An O atom (bonded to 3 Ta of the surface) of reacted N2O (split into N2 (on Ta) and O (on Ta)) on clean Ta(110) surface (θ = 0.81 nm⁻²) was studied in r2SCAN+rVV10 (remark: other products may be lower), where its closest O–Ta contact distance to the surface equals 2.02 Å, its longest O–Ta bond length to the surface equals 2.06 Å and its perpendicular height above the outermost heavy atom of the adsorbate-free substrate equals 1.1 Å.
Within rev-vdW-DF2, the dissociation of adsorbed CH₃NCHC(CH₂)O into adsorbed CH₃NCH and CH₂CO on Ni/Si-terminated NiSi(010) (lattice parameters b < a < c) (remark: not checked against measurements) is found to have a ΔE_rxn (species adsorbed separately) of -0.03 eV.
Within r2SCAN+rVV10//rev-vdW-DF2, the reaction Ir(EtCp)(CO)2* → Ir(cyclo[C(CHCH3)CHCHCHCH])(CO)2* + H* on Ir(111) precovered with 5.6 CO per nm² (1.61 nm² cell) (remark: the same calculation in rev-vdW-DF2 missed its lab check on clean surfaces' barriers; it binds differently on the clean surface) is found to have a coverage-induced shift of the transition-state energy from its clean-surface value, both relative to the gas phase of 1.07 eV.
Within r2SCAN+rVV10, a C atom (bonded to 3 H and C; 1.1 Å above the adsorbate-free surface's top heavy atom; one of 2 alike) of intact adsorbed SiH2(NEt2)2 on amorphous SiO₂ after drying, with 1.4 free OH/nm² and exposed, strained Si centers (θ = 0.69 nm⁻²) (remark: one small patch, and a learned potential made the glass; the surface is metastable, as it has a lower form; at best metastable, as a reacted form is lower) is found to have a bond distance R(C–H) of 1.09 Å and a d(C–C) of 1.52 Å.